Calculated properties

With harmonic transition-state theory on rev-vdW-DF2, we obtain for the CH3C(O)CC(CH3)O* ⟶ CH3C(C)O* + CH3CO* dissociation on the mixed Ru/Si-terminated (110) facet of RuSi (CsCl type) (remark: this method missed its lab check on barriers) a log10 of the forward rate constant in s⁻¹ (200 °C) of 2.0, a log10 of the forward rate constant in s⁻¹ (300 °C) of 3.8, a log10 of the forward rate constant in s⁻¹ (400 °C) of 5.0 and a log10 of the backward rate constant in s⁻¹ (300 °C, per site at unit coverages) of 7.1. Calculations on the SrVO3(001)/Pca2_1-Hf0.5Zr0.5O2(001)/SrVO3(001) heterostructure in short circuit with VO2 electrode termination at both interfaces (8 cation planes thick, ordered alloy, cubic perovskite SrVO3 strained to fit the film, abrupt single-domain model, polarization counted from cubic fluorite) with PBEsol on r2SCAN+rVV10 geometries (remark: the same calculation in r2SCAN+rVV10 missed its lab check; the electrode is strained by up to 6.8%; an electrode reconstructed; sensitive to spin; includes any change in the interface's bonding) yield a change in the electron barrier on polarization switching (pointing away from the electrode minus toward it) of -0.07 eV. With HSE06 ΔSCF on r2SCAN+rVV10 geometries, we obtain for a C atom (in C7H11Ru; bonded to 3 H and C; one of 2 alike) of the adsorbed product of the step O-H* + Ru(EtCp)(dmpd) → O-Ru(dmpd)* + EtCpH (dmpd = 2,4-dimethylpentadienyl) on OH-terminated α-cristobalite SiO2(101) bearing 4.9 single Si–OH groups per square nanometer (adsorbed at an areal density of 0.61/nm²) (remark: not checked against measurements; the product may have lower forms) a core-level C 1s binding-energy shift (relative to C bonded to 3 H and C in gaseous Ru(EtCp)(dmpd), 1.52 Å from its heavy neighbour) of 0.33 eV. Calculations on the Li–Si complex (Li_Ga–Si_Ga) in wurtzite GaN (charge -1, Cs symmetry, atom: the defect's Si, with 4 N as neighbours) with r2SCAN (remark: further local modes may be missing) yield a single-atom (Einstein) wavenumber (stiffest axis, with all other atoms held) of 584 cm-1, a single-atom (Einstein) wavenumber (middle axis, with all other atoms held) of 523 cm-1 and a single-atom (Einstein) wavenumber (softest axis, with all other atoms held) of 515 cm-1. With r2SCAN-D4//PBE0-D3(BJ), we obtain for the gas-phase reaction SnF3(OH) → SnF2(OH) + F a bond dissociation enthalpy at 298 K of 443.9 kJ/mol. Calculations on a V_O defect in the vicinity of the interface between Al2O3 and the As-terminated (001) surface of GaAs (1.8 Å into the amorphous Al2O3 from interface 1, the upper As-terminated (001) face of GaAs against Al2O3, total charge +1, reaction: H in the O vacancy → the vacancy + H on a nearby anion) with r2SCAN + harmonic transition-state theory (remark: one path at one site in one model; only H's modes are counted; no tunnelling; not checked against measurements) yield a kinetic isotope effect on the forward rate, hydrogen over deuterium (at 125 °C) of 2.0, a kinetic isotope effect on the forward rate, hydrogen over deuterium (at 400 °C) of 1.6, a kinetic isotope effect on the reverse rate, hydrogen over deuterium (at 125 °C) of 3.8 and a kinetic isotope effect on the reverse rate, hydrogen over deuterium (at 400 °C) of 2.3. Calculations on layered hexagonal GaN with Si donors on 12.5% of the cation sublattice and compensating metal-site vacancies on 4.17% of it, flat layers imposed (σ = 0, single SQS configuration, Ga40Si6N48) with r2SCAN+rVV10 (remark: not checked against measurements) yield an energy relative to the wurtzite phase of 434.3 meV per formula unit. With HSE06, we obtain for a regular Si-Si bond with added N near the interface of nitrided SiO2 on Si(001) (distance from interface 1 into the Si: 1.2 Å) (remark: one site in one model) a net spin moment (charge state -1) of 0.00 μB, a length of the N atom's shortest bond, to Si (charge state -1) of 1.702 Å and an intrinsic atomic orbital (IAO) charge of the N atom (charge state -1) of -1.10 e. With RPBE//rev-vdW-DF2, we obtain for RuCl adspecies on the Al termination of RuAl(100) (remark: the same calculation in rev-vdW-DF2 missed its lab check) a formation energy (against Ru(s), HCl(g) and H2(g)) of -0.66 eV. Calculations on Si–Si bond cleavage in Si(SiH3)F2-SiH3 (a cluster model of silicon) via acid hydrolysis with aqueous H3O⁺ (3 additional explicit water molecules, 1 M etchant, direct pathway without adduct formation) with LC-ωPBE-D3(BJ)/SMD//B3LYP-D4 (remark: this method missed its lab check; the change with temperature is unreliable; probably too high, as the hydronium must stay beside the bond) yield a log10 of the Eyring rate per bond in s⁻¹ (80 °C, 1 mol/L of etchant) of -13.5 and a log10 of the Eyring rate per bond in s⁻¹ (160 °C, 1 mol/L of etchant) of -10.3. With r2SCAN+rVV10, we obtain for single scandium adatom on a suspended pristine graphene membrane (remark: not checked against measurements; assumes that the spin changes freely) a barrier to pass through the sheet from where it lands of 7.37 eV. Calculations on the extrinsic stacking fault on (1 1 1) with displacement vector 1/6[1 1 -2] on each of two planes in fcc Cu with LAK + Landauer transport (remark: the same calculation in r2SCAN missed its lab check) yield a specific resistance of 0.0344 fΩ m², a mean electron reflection probability of 3.70 % and a Landauer conductance per area of 1.076 ×10¹⁵ S/m². With LAK ΔSCF on r2SCAN geometries, we obtain for an O atom (neighbours Ga at 1.86 Å (which has 4 O), Zn at 2.02 Å (4 O), Zn at 2.10 Å (4 O), In at 2.34 Å (5 O); 2.66 Å from the defect) at interstitial H (charge -1; as H on metal; nearest metals Ga at 1.7 Å, In at 1.9 Å, Zn at 2.7 Å, In at 3.1 Å and Zn at 3.2 Å) in amorphous 1:1:2 indium-gallium-zinc oxide (remark: not checked against measurements; a learned potential made the glass; usually not the lowest form at this charge; without the cell's charged background, about 0.2 eV higher per unit of positive charge) a core-level O 1s binding-energy shift (relative to its element's mean in the defect-free film) of 0.45 eV. With rev-vdW-DF2, we obtain for NH2N* on Rh(111) (remark: this method missed its lab check) a formation energy (against NH3(g) and H2(g)) of 0.93 eV. Calculations on W substituting for Cu at the (101)[010] symmetric tilt grain boundary in θ-CuAl2 (solute coverage of 4.34 nm⁻²) with r2SCAN + Landauer transport (remark: this method missed its lab check on pure metals' clean boundaries; a lower structure of the clean boundary exists; the solute changed the boundary's structure; may not be converged) yield a specific resistance added to the clean boundary's of 1.79 fΩ m², a specific resistance of 2.45 fΩ m², a mean electron reflection probability of 70.6 % and a Landauer conductance per area of 0.2874 ×10¹⁵ S/m². Calculations on the gas-phase dissociative electron attachment e⁻ + AlCl2(hfac) → AlCl(hfac)⁻ + Cl (hfac: hexafluoroacetylacetonato) with r2SCAN-D4//ωB97X-D3(BJ) (remark: not checked against measurements; a ground state's spin is unsure) yield a thermochemical threshold energy at 0 K of 2.50 eV.